Calculated properties

TiVCo2Si2 (P21/m), (010) surface, 5.5 Å film by WC -> workfunction 4.45 eV
SnFe3(0001) surface (P6_3/mmc), slab thickness = 4.3 Å by r2SCAN -> DOS near EF (about ±0.2 eV) 0.804 states/eV per atom, spin polarisation near the Fermi level -43.51 %, largest single-site spin moment (m_max) 2.855 μ_B